DFT results

Within DFT-HSE06, tetragonal AlSb (P4₂/mnm, tetragonal) (remark: doubtful: it includes the strain energy of another functional's geometry) is found to have a total energy per atom referenced to the zinc-blende (B3) structure of 73.92 meV per atom.

SC16 GaAs (Pa-3) was studied in WC (remark: doubtful: it includes the strain energy of another functional's geometry), where its total energy per atom referenced to the zinc-blende (B3) structure equals 116.8 meV per atom.